The (100) surface of SrHN [No. 63] (12.9 Å film) was studied in DFT-HSE06, where its film thickness t from the outermost nuclear positions equals 12.18 Å and its minimum nearest-neighbour distance equals 1.033 Å. Within DFT-HSE06, the (100) surface of KSnH [No. 40] (9.3 Å film) is found to have a film thickness t from the outermost nuclear positions of 7.345 Å and a minimum nearest-neighbour distance of 1.808 Å. The (001) surface of MgLa2 [No. 63] (11.4 Å film) was studied in DFT-r2SCAN (remark: doubtful: the cells may differ in a second way, such as a distortion that only some of them made, so their differences needn't come from the stated change), where its film thickness t from the outermost nuclear positions equals 8.974 Å. The (100) surface of CsHIF7 [No. 2] (10.2 Å film) was studied in DFT-r2SCAN, where its film thickness t from the outermost nuclear positions equals 9.588 Å and its minimum nearest-neighbour distance equals 0.983 Å. Within DFT-HSE06, the (100) surface of CaHOF [No. 31] (5.3 Å film) is found to have a film thickness t from the outermost nuclear positions of 3.677 Å and a minimum nearest-neighbour distance of 0.966 Å. The (100) surface of YHOSe [No. 11] (10.3 Å film) was studied in DFT-HSE06, where its film thickness t from the outermost nuclear positions equals 8.805 Å and its minimum nearest-neighbour distance equals 0.967 Å. Within DFT-HSE06, the (100) surface of CdZn4S4Se [No. 119] (3.9 Å film) (remark: doubtful: the cell may not be fully relaxed) is found to have a film thickness t from the outermost nuclear positions of 3.304 Å. Within DFT-HSE06, the (100) surface of RbHS [Cmcm] (12.2 Å film) is found to have a film thickness t from the outermost nuclear positions of 11.68 Å and a minimum nearest-neighbour distance of 1.336 Å. Within DFT-r2SCAN, the (100) surface of Mg3Ru [No. 139] (6.1 Å film) (remark: doubtful: the cell's symmetry or starting geometry may have kept it from a lower structure) is found to have a film thickness t from the outermost nuclear positions of 4.975 Å. The (11-20) surface of RbAlSbH [No. 160] (17.5 Å film) was studied in DFT-HSE06, where its film thickness t from the outermost nuclear positions equals 15.93 Å and its minimum nearest-neighbour distance equals 1.643 Å. The (10-10) surface of CsH [P63/mmc] (14.9 Å film) was studied in DFT-HSE06, where its film thickness t from the outermost nuclear positions equals 13.48 Å and its minimum nearest-neighbour distance equals 3.017 Å. Within DFT-PBEsol, the (11-20) surface of NdAlH6 [No. 166] (15.7 Å film) (remark: doubtful) is found to have a film thickness t from the outermost nuclear positions of 14.86 Å and a minimum nearest-neighbour distance of 1.703 Å.